{"formula": "Se_S defect in a free-standing 1T-HfS2 monolayer", "xc": "r²SCAN+rVV10", "remark": "not checked against measurements", "formation energy when neutral (from solid Se and α-S) [eV]": 0.41}
{"formula": "[MoF(OH)3(H2O)2](aq) + HF(aq) = [MoF2(OH)2(H2O)2](aq) + H2O", "xc": "PBE0-D3(BJ)/SMD//B3LYP-D4 with no outer waters", "remark": "not checked against measurements, and ωB97M-V/SMD's mean absolute error on binding constants is 8.1 log units", "log10 of the equilibrium constant at 25 °C": 7.3}
{"formula": "hydroxylated m-HfO2(-111) with 2.3 terminal and 2.3 bridging OH groups per nm²", "case": "band of the Hf-Cl stretch of Cl bonded to Hf (mixed with the skeletal bend at Hf bonded to three Cl and three O; skeletal bend at Hf bonded to Cl and six O; one mode per cell) at the reacting site before the step O-H* + O-HfCl3* → (O)2HfCl2* + HCl (earlier: HfCl4 binds at O-H and loses Cl as HCl), 1.3 nm² surface cell", "xc": "rev-vdW-DF2", "remark": "such values missed their lab check in r2SCAN+rVV10; less sure, as it couples to atoms that were held", "harmonic wavenumber [cm-1]": 349}
{"formula": "amorphous-phase InGaZnO4", "case": "O atom (bonded to 2 Ga and 1 Zn; 2.83 Å from the defect) at an O vacancy holding two H (charge 0; as two H on metals; the missing O was bonded to 1 In, 1 Ga and 1 Zn; nearest metals Ga at 1.9 Å, Zn at 2.3 Å, In at 2.5 Å, Ga at 2.8 Å and Ga at 3.1 Å)", "xc": "DFT-r2SCAN", "remark": "not checked against measurements; a learned potential made the glass; includes a lasting rearrangement of the glass; with the core hole its sign may differ", "initial-state O 1s binding-energy shift (relative to its element's mean in the defect-free film) [eV]": 0.59, "initial-state O 1s binding-energy shift (relative to the same atom without the defect) [eV]": 0.31}
{"formula": "reaction Ru(CH2CHCHCH2)(PhEt)* → Ru(CH2CHCHCH2)* + PhEt* on Ru(0001) precovered with 3.8 NH per nm²", "case": "1.59 nm² cell, PhEt: ethylbenzene", "xc": "r²SCAN+rVV10//rev-vdW-DF2", "remark": "the same calculation in rev-vdW-DF2 missed its lab check on clean surfaces' barriers; the top lies below the separated reactants or products", "activation barrier from the adsorbed reactant [eV]": -0.01, "energy of the transition state relative to the gas-phase reactant [eV]": -2.51}
{"formula": "electron-induced dipolar dissociation (DD) of an isolated Pd(PF3) molecule into Pd⁺ and [PF3]⁻", "xc": "B2GP-PLYP-D3(BJ)//ωB97X-D3(BJ)", "remark": "not checked against measurements", "thermochemical threshold energy at 0 K [eV]": 10.77}
{"formula": "vacant O site near the interface of SiO2 on Si3N4", "case": "z = 5.2 Å into a-SiO2 (z = 0 at interface 2), bonding neighbors: 2 Si", "xc": "DFT-HSE06", "remark": "one site in one model; not converged with the cell's size; this method missed its lab check; includes rebonding", "mass-weighted displacement ΔQ between the charge states (+2/0) [amu^½ Å]": 12.7}
{"formula": "reaction Mo(PhEt)2* + O* → Mo(cyclo[C(CHCH3)CHCHCHCHCH])(PhEt)* + OH* on Mo(110) precovered with 9.1 O per nm²", "case": "1.75 nm² cell, PhEt: ethylbenzene", "xc": "harmonic transition-state theory on rev-vdW-DF2", "remark": "this method missed its lab check on clean surfaces' barriers; includes a transfer of charge that depends on the cell, and is probably overstated; may be too fast, as any rise to the separated fragments isn't counted", "log10 of the forward rate constant in s⁻¹ (200 °C, per site at unit coverages)": -7.2, "log10 of the forward rate constant in s⁻¹ (300 °C, per site at unit coverages)": -3.8, "log10 of the forward rate constant in s⁻¹ (400 °C, per site at unit coverages)": -1.4}
{"formula": "elementary step BF2* + * → BF* + F* on Rh(111)", "xc": "optB88-vdW//rev-vdW-DF2", "remark": "not checked against measurements", "reaction energy (each species adsorbed separately) [eV]": 0.53}
{"formula": "polar orthorhombic (Pca21) Hf0.5Zr0.5O2 with Ge on 3.12% of the cation sites", "case": "fully relaxed, single Zr16Hf15GeO64 SQS", "xc": "DFT-HSE06", "remark": "not checked against measurements", "Hill bulk modulus [GPa]": 201, "Hill shear modulus [GPa]": 105}
{"formula": "surface Al vacancy on Al-terminated Al4Ca(112) (I4/mmm phase)", "case": "ideal surface with the energetically preferred termination", "xc": "DFT-PBEsol", "remark": "the same calculation in r2SCAN missed its lab check on pure metals' adatoms", "migration barrier (along [-110]) [eV]": 0.73, "activation energy of diffusion, formation plus migration (along [-110], stoichiometric crystal at 300 °C) [eV]": 1.52}
{"formula": "a-InGaO (In:Ga = 3:1)", "case": "O atom (neighbours In at 2.04 Å (which has 4 O), In at 2.07 Å (5 O), In at 2.07 Å (5 O); 2.55 Å from the defect) at an O vacancy holding one H (charge +1; as H on metal; the missing O was bonded to 2 In and 1 Ga; nearest metals Ga at 1.8 Å, In at 2.6 Å, In at 2.6 Å, Ga at 2.9 Å and In at 3.6 Å)", "xc": "LAK on r²SCAN geometries", "remark": "such values missed their lab check; a learned potential made the glass", "quadrupole coupling C_Q of ¹⁷O [MHz]": 6.37, "field-gradient asymmetry η": 0.40}
{"formula": "wurtzite CdSe", "sg": "P63mc", "case": "W atom occupying a Cd lattice site", "xc": "r²SCAN+rVV10 with HSE06 band edges", "zero phonon line (hole capture at charge +1) [eV]": 1.33}
{"formula": "gaseous CoF(CO)3", "case": "name: tricarbonylfluorocobalt", "xc": "PBE0-D3(BJ)//ωB97X-D3(BJ)", "remark": "a ground state's spin is unsure", "electronic energy of the singlet relative to the triplet [eV]": 0.50}
{"formula": "thermal ALD cycle Ru3(CO)12 → purge → Al(C2H5)3 → purge for RuAl on the Al-terminated (100) surface of RuAl", "case": "doses: 10 Pa for 2 s then 100 Pa for 10 s, with 5 s purges", "xc": "a mean-field microkinetic model on optB88-vdW//rev-vdW-DF2 (worse than guessing on published processes)", "remark": "this model missed its lab check; growth from the precursor alone may be false; the model has no sink for the precursor's carbon, so any that stays limits growth; unlimited, CVD-like growth from an endless supply of gas, off the film's composition, with solid Al2O3 favoured; the co-reactant alone keeps depositing its own metal", "net Al growth per cycle (400 °C) [atoms/nm²]": 14000, "net Ru growth per cycle (400 °C) [atoms/nm²]": 0.20}
{"formula": "otherwise H-covered Si(001)-2×1 with rebonded SB steps", "case": "reaction SiHCl(g) → SiHCl* (addition to dangling bonds; the Si atom bridges the two sites) at the two atoms of the upper terrace's last dimer (bare Si and bare Si), 4.73 nm² cell", "xc": "HSE06-D3(BJ)//r²SCAN+rVV10 with a ωB97M-V cluster correction", "remark": "not checked against measurements", "reaction energy (from the separated reactants to the product) [eV]": -3.07}
{"formula": "otherwise H-covered Si(001)-2×1 with unrebonded SB steps", "case": "reaction Cl* + H* → HCl(g) (recombinative desorption) at two neighbouring atoms of a step's edge (Ge-Cl and Ge-H), 4.73 nm² cell", "xc": "HSE06-D3(BJ)//r²SCAN+rVV10", "remark": "not checked against measurements; a state with two lone dangling bonds may have a lower, spin-polarized form", "reaction energy (to the adsorbed products, before desorption) [eV]": 2.14}
{"formula": "extra magnesium atom in porous organosilicate glass (SiCOH) with a 2:3 methyl-to-Si ratio", "case": "+1 charge state, Fermi level at the middle of the gap, averaged over supercells using the most stable site in each", "xc": "DD-PBE0 on r²SCAN geometries", "remark": "not checked against measurements; the glass is a bond-switching model", "solution energy (against a free Mg atom) [eV]": -1.35}
{"formula": "an isolated pair of neutral Br and Ru atoms", "case": "lowest electronic state found, head-on collision, by centre-of-mass energy", "xc": "scalar-relativistic PBE0", "remark": "not checked against measurements", "distance of closest approach (at 1000 eV) [Å]": 0.639, "distance of closest approach (at 3000 eV) [Å]": 0.4606}
{"formula": "wurtzite AlN co-doped with 12.5% Mg and 12.5% Hf on the cation sublattice, with the dopants forming complete columns along the c axis", "case": "no external stress, supercell composition Al36Mg6Hf6N48, one polar domain", "xc": "r²SCAN+rVV10", "remark": "not checked against measurements", "elastic constant C11 [GPa]": 339, "elastic constant C12 [GPa]": 145, "elastic constant C13 [GPa]": 117, "elastic constant C33 [GPa]": 289, "elastic constant C44 [GPa]": 110}
{"formula": "gaseous CHFBr⁻", "case": "singlet, anion of: bromofluoromethyl radical", "xc": "ωB97X-D3(BJ)", "C-H distance [Å]": 1.112, "C-F distance [Å]": 1.420, "C-Br distance [Å]": 2.172, "Br-C-F angle [degrees]": 102, "Br-C-H angle [degrees]": 92, "F-C-H angle [degrees]": 101}
{"formula": "gaseous Pt(PF3)3", "case": "name: tris(trifluorophosphine)platinum", "xc": "ωB97X-D3(BJ)", "Hirshfeld charge on the Pt atom [e]": -0.03, "Hirshfeld charge on each trifluorophosphine ligand [e]": 0.01}
{"formula": "Hf0.5Zr0.5O2 in the monoclinic P21/c phase with cation-site fractions of 6.25% Al and 6.25% Ga and a compensating O-site vacancy fraction of 3.12%", "case": "fully relaxed, single Hf14Zr14Al2Ga2O62 SQS", "xc": "DFT-HSE06", "remark": "not checked against measurements", "mean optical permittivity": 4.24}
{"formula": "bare (0001) face of cobalt", "case": "butanal adsorbed, surface cell area 0.84 nm²", "xc": "r²SCAN+rVV10", "shortest distance from the molecule's C to the surface's Co [Å]": 1.99, "shortest distance from the molecule's O to the surface's Co [Å]": 2.01, "elongation of the molecule's most stretched C-O bond on adsorption [%]": 14, "net Bader charge of the adsorbed molecule [e]": -0.57}